Calculated properties

| Compound | Space group | System | Theory | V vacancy formation energy with RPA correction [eV] |
|---|---|---|---|---|
| VIr2Al8 | Immm | neutral V vacancy | r2SCAN with the RPA's correction | 1.19 |